DFT results

r2SCAN meta-GGA run on monoclinic niobium ditelluride (#12), magnesium at the niobium position (MgNb) (site 2 of 2), on 1 of 9 sublattice sites finished: substitutional energy = 0.9 eV
MACE-MPA-0 (machine-learned potential) run on MnFe5Ni4 (#123) finished: formation enthalpy = 0.0 eV/atom
r2SCAN+rVV10 run on LiBa3Ru2O9 (#164), neutral missing barium atom (VBa) (site 2 of 2), 30 atoms per supercell, pure elements as reference finished: defect formation enthalpy ΔH_f = 8.2 eV
mBEEF run on mercuric bromide (#164), 2D sheet, 4 layers thick finished: valence band maximum below the vacuum level = 7.5 eV